Simulation summary

[HSE06 (relaxed in HSE06)] a-Ga₂O₃:O_i, peroxide dumbbell when relaxed at charge 0, O–Ga bonds of 1.95/2.10 Å at one end and 1.93/2.01 Å at the other, εF at CBM, vs. ½O₂ (remark: a learned potential made the glass; not checked against measurements, and a related check on crystals missed; one site in one model): formation energy (charge 0) = 0.88 eV, formation energy (charge -1) = -0.74 eV, formation energy (charge -2) = -2.35 eV
[r2SCAN+rVV10] non-crystalline HfO₂ with 6.7 surface OH groups per square nanometer, reaction HfCl4 → HfCl3* + Cl*, 1.19 nm² of surface per supercell (remark: one patch of a glass that a learned potential made): Bader charge of the reacting O atom at the transition state = -1.28 e, Bader charge of the reacting Cl atom at the transition state = -0.71 e
[rev-vdW-DF2//r2SCAN+rVV10] Si(100)-(2×1), with one H on each dimer atom, reaction Si-H* + BCl3 → Si-BCl2* + HCl (ligand exchange on a hydrogen-ended surface), 1.18 nm² cell (remark: not checked against measurements): adsorption energy before reaction (negative if bound) = -0.26 eV, reaction energy (from the separated reactants to the separated products) = 0.53 eV, reaction energy (from the separated reactants to the adsorbed products, before desorption) = 0.37 eV, desorption energy of the gaseous product = 0.16 eV
[binary-encounter-Bethe (BEB) theory on Hartree-Fock orbitals with an ωB97M-V threshold] gaseous Mo(allyl)(CO), name: (allyl)(carbonyl)molybdenum (remark: not checked against measurements; Hartree-Fock's electronic state may differ from DFT's; a ground state's spin is unsure): peak total electron-impact ionization cross section = 16.4 Å², electron energy at the peak of the ionization cross section = 74 eV
[B2GP-PLYP-D3(BJ)//ωB97X-D3(BJ)] the gas-phase dissociative ionization e⁻ + SiH2(SH) → SiH2 + SH⁺ + 2 e⁻ (remark: not checked against measurements): thermochemical threshold energy at 0 K = 13.17 eV
[RPBE on rescaled r2SCAN geometries] Ti₂AlN (space group #194), bound H–vacancy pair, with the vacancy on the Al site,, H in 3-fold Ti coordination (remark: not checked against measurements): binding energy of interstitial H to the vacancy (positive if they attract, without zero-point energy) = 1.14 eV, binding energy of interstitial H to the vacancy (positive if they attract, with zero-point energy from r2SCAN) = 1.13 eV
[HSE06 on r2SCAN geometries] amorphous InGaZnO4 of low density (5.53 g/cm³), O atom (neighbours Ga at 1.85 Å (which has 4 O), Zn at 1.96 Å (4 O), In at 2.18 Å (5 O), Ga at 2.34 Å (4 O); 2.41 Å from the defect) at an O vacancy holding one H (charge +1; as H on metal; the missing O was bonded to 1 In, 1 Ga and 2 Zn; nearest metals Ga at 1.9 Å, Zn at 2.0 Å, In at 2.3 Å, Zn at 2.6 Å and Ga at 3.5 Å) (remark: such values missed their lab check; a learned potential made the glass): quadrupole coupling C_Q of ¹⁷O = -3.43 MHz, field-gradient asymmetry η = 0.44
[RPBE] Si4O5N2 on Si(001), Si dangling bond (backed by three Si, a centre of the Pb family) near the interface, 0.9 Å into the Si from interface 1, total charge 0, reaction: Si-H → bare Si + H in a nearby bond (remark: one path at one site in one model; the same calculation in HSE06 missed its lab check): forward barrier = 2.34 eV, reverse barrier = 0.47 eV, reaction energy (final less initial state) = 1.87 eV
[HSE06-D3(BJ)//r2SCAN+rVV10] non-crystalline SiO₂ with 4.1 surface OH groups per square nanometer, reaction O-[C2H6ClSi]* + Ru(EtCp)2 → O-Ru(EtCp)* + [C2H6ClSi]EtCp (Ru(EtCp)2 = bis(ethylcyclopentadienyl)ruthenium) at a full inhibitor layer of dichlorodimethylsilane (bound by SiMe2Cl2 + H* → SiC2H6Cl* + HCl; 2.8 per nm²), 1.45 nm² of surface per supercell (remark: not checked against measurements; from a constrained structure, not a true saddle; one patch of a glass that a learned potential made; the slab has a lower form): transition-state energy (relative to the separated reactants) = 4.47 eV, activation barrier (from the adsorbed state) = 5.16 eV
[HISS] an N vacancy near the interface of Al2O3 on Al0.25Ga0.75N(0001), 1.5 Å into the Al0.25Ga0.75N from interface 1, the Ga face, (0001), of Al0.25Ga0.75N against Al2O3, at a site bonded to 1 Al + 3 Ga (remark: one site in one model; one charge is only metastable; the same calculation in HSE06 missed its lab check): transition level above valence band of Al0.25Ga0.75N (-1/-2) = 4.89 eV, transition level above valence band of Al0.25Ga0.75N (-2/-3) = 4.89 eV
[PBEsol ΔSCF on r2SCAN+rVV10 geometries] bare TiN(100), N atom (bonded to N, and to Ti of the surface) of intact adsorbed N2O, coverage 0.86 per nm² (remark: its lab check passed, but had no case like this; at best metastable, as a reacted form is lower): core-level N 1s binding energy (from the Fermi level, calibrated to one measured line) = 397.76 eV, core-level N 1s binding-energy shift (relative to the substrate's own line) = 0.33 eV
[rev-vdW-DF2] WH2Cp2 adsorbed on W(110) (remark: some starts fell apart, so it may be short-lived): shortest bond from adsorbate W to surface W = 2.57 Å, shortest bond from adsorbate C to surface W = 2.15 Å, shortest bond from adsorbate H to surface W = 1.94 Å, longest W-C bond length within the adsorbate = 2.38 Å, longest C-C bond length within the adsorbate = 1.54 Å, W-H bond length within the adsorbate = 1.83 Å